DFT results

crystal; symmetry; system; theory; remark; result
Mg2Ir5B2As; P4/mbm; holes; r²SCAN + spin-orbit coupling; The undoped crystal's own electrons and holes change the coefficient by 10 μV/K or more up to 10²¹ per cm³ at 300 K, up to 10²¹ at 600 K and up to 10²¹ at 900 K, and the second set's often at heavier doping and lower temperature too. Those values, of which some even have their sign reversed, hang on the overlap, and on giving electrons and holes the same relaxation time. r2SCAN can close a real gap; "Seebeck coefficient at 900 K (doping 1e+18 per cm³) -6 μV/K; Seebeck coefficient at 900 K (doping 1e+19 per cm³) -6 μV/K; Seebeck coefficient at 900 K (doping 1e+20 per cm³) -6 μV/K; Seebeck coefficient at 900 K (doping 1e+21 per cm³) -8 μV/K"
Ba2GeS4; Pnma, #62; electron carriers; HSE06 + spin-orbit coupling; -; "Seebeck coefficient at 900 K (doping 1e+18 per cm³) -638 μV/K; Seebeck coefficient at 900 K (doping 1e+19 per cm³) -441 μV/K; Seebeck coefficient at 900 K (doping 1e+20 per cm³) -249 μV/K; Seebeck coefficient at 900 K (doping 1e+21 per cm³) -91 μV/K"
AgCuHgGeSe4; I-4, #82; electron carriers; r²SCAN + spin-orbit coupling; The undoped crystal's own electrons and holes change the coefficient by 10 μV/K or more up to 10¹⁸ per cm³ at 300 K, up to 10¹⁹ at 600 K and up to 10¹⁹ at 900 K, and the second set's often at heavier doping and lower temperature too. Those values hang on the gap, and on giving electrons and holes the same relaxation time. r2SCAN can close a real gap; "Seebeck coefficient at 900 K (doping 1e+18 per cm³) -74 μV/K; Seebeck coefficient at 900 K (doping 1e+19 per cm³) -95 μV/K; Seebeck coefficient at 900 K (doping 1e+20 per cm³) -129 μV/K"
BaAu2F12; P-4m2, #115; electron carriers; HSE06 + spin-orbit coupling; -; "Seebeck coefficient at 900 K (doping 1e+18 per cm³) -767 μV/K; Seebeck coefficient at 900 K (doping 1e+19 per cm³) -568 μV/K; Seebeck coefficient at 900 K (doping 1e+20 per cm³) -370 μV/K; Seebeck coefficient at 900 K (doping 1e+21 per cm³) -176 μV/K"
Cu3NbSe3S; R3m, #160; hole-type charge carriers; HSE06 + spin-orbit coupling; -; "Seebeck coefficient at 900 K (doping 1e+18 per cm³) 698 μV/K; Seebeck coefficient at 900 K (doping 1e+19 per cm³) 500 μV/K; Seebeck coefficient at 900 K (doping 1e+20 per cm³) 310 μV/K; Seebeck coefficient at 900 K (doping 1e+21 per cm³) 146 μV/K"
CaB2O4; Pbcn; electrons; HSE06 + spin-orbit coupling; -; "Seebeck coefficient at 900 K (doping 1e+18 per cm³) -557 μV/K; Seebeck coefficient at 900 K (doping 1e+19 per cm³) -360 μV/K; Seebeck coefficient at 900 K (doping 1e+20 per cm³) -175 μV/K"
CaCuScTe3; P21/m, #11; hole-type charge carriers; HSE06 + spin-orbit coupling; -; "Seebeck coefficient at 900 K (doping 1e+18 per cm³) 216 μV/K; Seebeck coefficient at 900 K (doping 1e+19 per cm³) 395 μV/K; Seebeck coefficient at 900 K (doping 1e+20 per cm³) 221 μV/K; Seebeck coefficient at 900 K (doping 1e+21 per cm³) 67 μV/K"
Li4Ca(BO3)2; Pnnm, #58; electron carriers; r²SCAN + spin-orbit coupling; -; "Seebeck coefficient at 900 K (doping 1e+18 per cm³) -583 μV/K; Seebeck coefficient at 900 K (doping 1e+19 per cm³) -386 μV/K; Seebeck coefficient at 900 K (doping 1e+20 per cm³) -198 μV/K; Seebeck coefficient at 900 K (doping 1e+21 per cm³) -57 μV/K"
monoclinic sodium carbonate; -; hole-type charge carriers; HSE06 + spin-orbit coupling; -; "Seebeck coefficient at 900 K (doping 1e+18 per cm³) 812 μV/K; Seebeck coefficient at 900 K (doping 1e+19 per cm³) 613 μV/K; Seebeck coefficient at 900 K (doping 1e+20 per cm³) 415 μV/K; Seebeck coefficient at 900 K (doping 1e+21 per cm³) 219 μV/K"
Sr4Mg3F14; P-62m, #189; hole-type charge carriers; r²SCAN + spin-orbit coupling; The holes are so heavy that they may hop rather than move in bands, which the calculation assumes; "Seebeck coefficient at 900 K (doping 1e+18 per cm³) 910 μV/K; Seebeck coefficient at 900 K (doping 1e+19 per cm³) 712 μV/K; Seebeck coefficient at 900 K (doping 1e+20 per cm³) 514 μV/K; Seebeck coefficient at 900 K (doping 1e+21 per cm³) 317 μV/K"
KCu3Te2; C2/m, #12; hole-type charge carriers; HSE06 + spin-orbit coupling; -; "Seebeck coefficient at 900 K (doping 1e+18 per cm³) 626 μV/K; Seebeck coefficient at 900 K (doping 1e+19 per cm³) 429 μV/K; Seebeck coefficient at 900 K (doping 1e+20 per cm³) 233 μV/K; Seebeck coefficient at 900 K (doping 1e+21 per cm³) 67 μV/K"
anti-bixbyite zinc nitride; -; hole-type charge carriers; r²SCAN + spin-orbit coupling; The undoped crystal's own electrons and holes change the coefficient by 10 μV/K or more up to 10¹⁹ per cm³ at 300 K, up to 10²⁰ at 600 K and up to 10²⁰ at 900 K, and the second set's often at heavier doping and lower temperature too. Those values, of which some even have their sign reversed, hang on the gap, and on giving electrons and holes the same relaxation time. r2SCAN usually makes a gap too narrow. HSE06 gives these bands a gap of 0.93 eV; "Seebeck coefficient at 900 K (doping 1e+18 per cm³) -72 μV/K; Seebeck coefficient at 900 K (doping 1e+19 per cm³) -30 μV/K; Seebeck coefficient at 900 K (doping 1e+20 per cm³) 264 μV/K; Seebeck coefficient at 900 K (doping 1e+21 per cm³) 182 μV/K"